Computed values

Task: estimate the DFT (r2SCAN) result for SmAgAs$_2$ (P4/nmm, tetragonal).
Answer: field gradient Vzz (Ag) 0.41 ×10²¹ V/m² and field gradient's asymmetry (Ag) 0.00

Task: estimate the r2SCAN+rVV10 result for K2Rh2USe6 (C2/m).
Answer: field gradient Vzz (K) -2.85 ×10²¹ V/m², field gradient's asymmetry (K) 0.23, quadrupole coupling size (K) 4.15 MHz, highest NQR line (K) 2.10 MHz, field gradient Vzz (Rh) 0.86 ×10²¹ V/m² and field gradient's asymmetry (Rh) 0.72